First-principles data

monoclinic AuAgTe (space group C2/m), (001) surface, 16.7 Å slab
functional: HSE06
electronic DOS in a window of about ±0.2 eV centered on the Fermi energy: 0.107 states/eV per atom

VW3N4 (space group Pmm2), Bi substituting for W (site 1 of 3), 1 in 12
functional: HSE06
electronic DOS in a window of about ±0.4 eV centered on the Fermi energy: 0.379 states/eV per atom

orthorhombic Au₂Co₃Ru₄ (space group Fmm2)
functional: TM
remark: not the ground state
electronic DOS in a window of about ±0.4 eV centered on the Fermi energy: 1.108 states/eV per atom
spin polarisation of the electronic states near the Fermi level: -3.91 %
highest spin magnetic moment among all atomic sites: 1.719 μ_B

tetragonal Zn₄Hg₃S₇ (space group I4̄m2), neutral Hg vacancy (V_Hg) (site 1 of 2), 28 atoms per supercell, pure elements as reference
functional: LDA
remark: doubtful: it includes the strain energy of another functional's geometry
formation energy E_f: 3.3 eV

monoclinic VTaZnO₆ (space group Cm)
functional: LDA
hole conductivity effective mass (directional harmonic mean): 1.585 m_0

tetragonal LaRbSiC₄N₈ (space group I4̄), neutral C vacancy (V_C), 30 atoms per supercell, pure elements as reference
functional: r2SCAN
formation energy E_f: 3.0 eV

tetragonal AuPtFe₂ (space group P4/mmm), (110) surface, 7.6 Å slab
functional: r2SCAN
WF: 4.9 eV

trigonal Sn₂Ge₉Si (space group P3m1), Ga-for-Ge substitution (Ga_Ge) (site 7 of 9), substitution level 1/36
functional: r2SCAN
remark: doubtful
ΔE_sub: -0.1 eV

Sc8Ag4Zn3Cd (space group Fmm2)
functional: r2SCAN
cell volume per atom: 20 Å³ per atom

hexagonal Al₅Mn (space group P6̄2m), (101̄0) surface, 8.1 Å slab
functional: PET-OMat-S (machine-learned potential)
surface energy per unit area: 1.2 J m⁻²

tetragonal GaCu₂Hf₂ (space group P4/mbm), neutral native Cu interstitial (Cuᵢ), 30 atoms per supercell, pure elements as reference
functional: r2SCAN+SOC
remark: doubtful: it includes the strain energy of another functional's geometry
formation energy E_f: 0.8 eV

Cu2ZnGeTe4 (space group I-42m), Re substituting for Zn, 1 in 4
functional: PBEsol
calculated occupied-unoccupied gap: 0.000 eV

tetragonal Ga₄ZnCu₃Ca₂ (space group P4̄m2), Al-for-Ga substitution (Al_Ga) (site 3 of 3), substitution level 1/16
functional: r2SCAN
remark: doubtful: the cells may differ in a second way, such as a distortion that only some of them made, so their differences needn't come from the stated change
ΔE_sub: 0.3 eV

tetragonal LiFrPo (space group P4/nmm), neutral H interstitial (Hᵢ), 24 atoms per supercell, pure elements as reference
functional: PBEsol
formation energy E_f: 1.8 eV

monoclinic BiLuO₄ (space group P2₁/c), (100) surface, 7.6 Å slab
functional: PBEsol
ionization potential: 5.7 eV

triclinic Mo₂Cu₃O₉ (space group P1̄), W-for-Mo substitution (W_Mo) (site 2 of 2), substitution level 1/4
functional: r2SCAN+rVV10
total spin moment per cell: 6 μ_B
highest spin magnetic moment among all atomic sites: 0.702 μ_B

epsilon1-Cu₃Ge, (100) surface, 10.4 Å slab
functional: WC
remark: doubtful: it includes the strain energy of another functional's geometry
surface energy per unit area: 1.2 J m⁻²

monoclinic ZnHgS₂ (space group Pm), neutral S on the Hg site (S_Hg) (site 1 of 3), 24-atom supercell
functional: HSE06
calculated maximum bandgap in the neighbourhood of the Fermi energy: 1.810 eV
calculated occupied-unoccupied gap: 1.810 eV

tetragonal ZnIr₃V₂ (space group P4/mmm), (101) surface, 10.7 Å slab
functional: r2SCAN+SOC
surface energy per unit area: 2.6 J m⁻²

tetragonal Cu₂CaGeS₄ (space group I4̄2m), (100) surface, 14.5 Å slab
functional: r2SCAN+rVV10
ionization potential: 5.2 eV

hexagonal Fe₃GeTe₂ (space group P6₃/mmc), 2D slab, 2-layer
functional: r2SCAN+D3(BJ)
magnetic moment per atom: 1.2 μ_B/atom

monoclinic PdMnTe₄ (space group P2/m)
functional: BEEF-vdW
magnetic moment per atom: 0.4 μ_B/atom

tetragonal Al₆PdCa (space group P4/mmm)
functional: rMS-RPBEl
electronic DOS in a window of about ±0.4 eV centered on the Fermi energy: 0.276 states/eV per atom

monoclinic InCdAgS₃ (space group Cm), (010) surface, 6.1 Å slab
functional: PBEsol
surface energy per unit area: 0.4 J m⁻²